DFT results

When the etch step (*O)2SiF2 + NH3(g) → (*O)SiF2(NH2) + *OH (NH3 breaking the Si-O back bond) on hydroxylated α-quartz SiO₂(0001) (9.7 geminal silanols/nm²) (1.44 nm² supercell) is calculated with r2SCAN+rVV10 (remark: so low a frequency is only rough), the lower bound on the transition state's imaginary frequency is 82 cm-1.

When the etch step (*Si)GeH2(OH) + H2O(g) → *SiH + GeH2(OH)2(g) (H2O breaking the last Ge-Si back bond) on Si(111), with one H on each top Si atom (1.15 nm² cell) is calculated with r2SCAN+rVV10 (remark: the reference surface relaxed to a lower form; so low a frequency is only rough), the lower bound on the transition state's imaginary frequency is 135 cm-1.

When the reaction N-SiH2I* + H → N-SiH2* + HI (ligand's removal by a hydrogen atom; following N-H* + SiH2I2 → N-SiH2I* + HI; the grafted Si is bonded to one NH of the surface) on β-Si3N4(0001) with 6.0 NH2 and 6.0 NH per nm² (1.50 nm² cell) is calculated with r2SCAN+rVV10 (remark: the saddle may be that of another motion; so low a frequency is only rough), the lower bound on the transition state's imaginary frequency is 23 cm-1.

We ran r2SCAN+rVV10 on the etch step HBr(g) → Br (on 1 Zr) + H (on 1 O) (HBr splitting its H-Br bond, starting over Zr and O) on fluorinated monoclinic ZrO2(-111), with 18.0 F per nm² (1.33 nm² supercell) (remark: the surface is metastable, as it has a lower form; so low a frequency is only rough) and found that its lower bound on the transition state's imaginary frequency is 43 cm-1.

When the etch step (*Si)2(*SiH)GeF + HF(g) + H2O(g) → (*Si)2GeF2 + *SiH2 + H2O(g) (HF breaking the Ge-Si dimer bond, with H2O as the proton's relay) on Si₀.₅Ge₀.₅(100)-(2×1) with its dimer atoms each bearing one H (reactant-state bonds at one Ge centre: r(Ge–F) = 1.76 Å, r(Ge–Si) = 2.40/2.41/2.45 Å, cell area = 1.22 nm²) is calculated with r2SCAN+rVV10 (remark: one random arrangement of the alloy), the lower bound on the transition state's imaginary frequency is 189 cm-1.

When the etch step (*NH)2(*O)Si(OH) + HF(g) + NH3(g) → (*NH)(*O)SiF(OH) + *NH2 + NH3(g) (HF breaking the Si-N back bond, with NH3 as the proton's relay) on amorphous Si₂N₂O surface bearing 1.7 NH₂ groups, 3.4 OH groups and 3.4 NH groups per square nanometer (Si site with initial bond lengths Si-O 1.62, 1.66 Å and Si-N 1.70, 1.73 Å, breaking the 1.73 Å bond, 1.18 nm² cell) is calculated with r2SCAN+rVV10 (remark: one patch of a glass that a learned potential made; one site of one small amorphous model; the surface is metastable, as it has a lower form), the lower bound on the transition state's imaginary frequency is 245 cm-1.

When the etch step (*Ge)2(*GeH)GeH + H2O(g) + H2O(g) → (*Ge)(*GeH)GeH(OH) + *GeH + H2O(g) (H2O breaking the Ge-Ge back bond, with a second H2O as the proton's relay) on H-terminated Ge(100)-(2×1) (one H per dimer atom) (1.28 nm² supercell) is calculated with r2SCAN+rVV10, the lower bound on the transition state's imaginary frequency is 863 cm-1.

When the reaction P (adatom) + As (top layer) → P (top layer) + As (adatom) (an adatom's exchange into the top layer) on clean AlAs(110) (1.36 nm² cell) is calculated with r2SCAN+rVV10, the lower bound on the transition state's imaginary frequency is 94 cm-1.

We ran r2SCAN+rVV10 on the reaction MoO2Cl2 → MoO2Cl* + Cl* (dissociative adsorption) on unterminated amorphous InGaZnO₄ (1.16 nm² surface cell) (remark: one patch of a glass that a learned potential made; so low a frequency is only rough) and found that its lower bound on the transition state's imaginary frequency is 70 cm-1.

When the reaction C2H3O* + H2O → C2H4O + OH* at a full inhibitor layer of acetic acid (bound by AcOH → C2H3O* + O* + ½ H2; 3.9 per nm²) on Mo(110) (clean surface) (1.54 nm² surface unit cell) is calculated with r2SCAN+rVV10, the lower bound on the transition state's imaginary frequency is 1173 cm-1 and the zero-point correction to the transition-state energy (relative to the separated reactants) is 0.02 eV.

When the reaction OH* + EtOH → OEt* + H2O (EtOH = ethanol) on amorphous MoO3 with 4.1 OH per nm² (a model of molybdenum's native oxide) (1.46 nm² cell) is calculated with r2SCAN+rVV10 (remark: one patch of a glass that a learned potential made), the lower bound on the transition state's imaginary frequency is 157 cm-1 and the zero-point correction to the transition-state energy (relative to the separated reactants) is -0.01 eV.

We ran r2SCAN+rVV10 on the reaction Si2H6(g) → SiH3* + SiH3* (dissociative adsorption; SiH3 goes to the In atom and SiH3 to the P atom) at two top atoms that surface each other across a trough (bare In and bare P) on clean InP(110) (1.47 nm² cell) (remark: so low a frequency is only rough) and found that its lower bound on the transition state's imaginary frequency is 143 cm-1.

We ran r2SCAN+rVV10 on the reaction Mo(MeCp)(CO)2(NO) → Mo(MeCp)(CO)2* + NO* (Mo(MeCp)(CO)2(NO) = dicarbonyl(methylcyclopentadienyl)(nitrosyl)molybdenum) on bare Pt(111) (1.07 nm² cell) (remark: its electronic state is in doubt) and found that its lower bound on the transition state's imaginary frequency is 62 cm-1.